TaLaGe in P4/nmm by DFT (r2SCAN) -> density of states within about 0.2 eV of the Fermi level 0.654 states/eV per atom, Drude plasma energy (mean over directions) 2.912 eV, Drude plasma energy (in the basal plane) 3.232 eV, Drude plasma energy (along c) 2.135 eV, resistivity times mean free path, ρλ (mean over directions) 22.34 10⁻¹⁶ Ω m², resistivity times mean free path, ρλ (in the basal plane) 18.66 10⁻¹⁶ Ω m²